| Compound | Space group | System | Method | Remark | Result |
|---|---|---|---|---|---|
| Ru | P6_3/mmc | (0001) cleavage through a layer of substitutional Be on Ru sites, Be areal density 3.95 nm⁻², i.e. 1 per 4 in-plane primitive cells, uncharged cell, interlayer spacing 2.13 Å at the cut | PBEsol on rescaled r2SCAN geometries | not checked against measurements | W_sep(with Be) − W_sep(pure) per Be atom for rigid cleavage -0.89 eV; maximum traction under rigid separation (estimated at the r2SCAN peak-traction opening) 38.3 GPa; relative change in maximum cleavage stress with respect to the pristine crystal, estimated at the separation where the r²SCAN traction peaks -9.1 % |
| Rh | Fm-3m | (111) cleavage through a layer of substitutional Be on Rh sites, Be areal density 4.0 nm⁻², i.e. 1 per 4 in-plane primitive cells, uncharged cell, interlayer spacing 2.19 Å at the cut | r2SCAN+rVV10 on r2SCAN geometries | not checked against measurements | W_sep(with Be) − W_sep(pure) per Be atom for rigid cleavage -0.04 eV; maximum traction under rigid separation (estimated at the r2SCAN peak-traction opening) 36.5 GPa; relative change in maximum cleavage stress with respect to the pristine crystal, estimated at the separation where the r²SCAN traction peaks -1.5 % |
| Al | Fm-3m | cleavage through a sheet of Be on Al sites in the (111) plane, 3.63 Be per nm² or 1 per 4 primitive cells of the plane, neutral cell, cut between atomic planes 2.30 Å apart | RPBE on rescaled r2SCAN geometries | not checked against measurements | W_sep(with Be) − W_sep(pure) per Be atom for rigid cleavage 0.28 eV; maximum traction under rigid separation (estimated at the r2SCAN peak-traction opening) 12.2 GPa; relative change in maximum cleavage stress with respect to the pristine crystal, estimated at the separation where the r²SCAN traction peaks 12.6 % |
| Co | P63/mmc | cleavage through a sheet of Be on Co sites in the (0001) plane, 4.78 Be per nm² or 1 per 4 primitive cells of the plane, neutral cell, cut between atomic planes 1.98 Å apart | r2SCAN+rVV10 on rescaled PBEsol geometries | not checked against measurements | W_sep(with Be) − W_sep(pure) per Be atom for rigid cleavage -0.25 eV; ideal cleavage strength (rigid separation, estimated at the opening where the PBEsol stress peaks) 35.4 GPa; relative change in peak traction with respect to the pure crystal, estimated at the PBEsol peak opening -4.0 % |
| AlN | P6_3mc | (10-10) cleavage through a layer of substitutional Be on Al sites, wurtzite-type, 1 Be per 4 planar primitive cells (1.62 at./nm²), electrically neutral cell, fracture through the 1.79 Å gap between atomic planes, Al and N in the outermost layer of each face | r2SCAN+rVV10 on r2SCAN geometries | not checked against measurements | W_sep(with Be) − W_sep(pure) per Be atom for rigid cleavage -0.93 eV; maximum traction under rigid separation (estimated at the r2SCAN peak-traction opening) 44.1 GPa; relative change in maximum cleavage stress with respect to the pristine crystal, estimated at the separation where the r²SCAN traction peaks -2.7 % |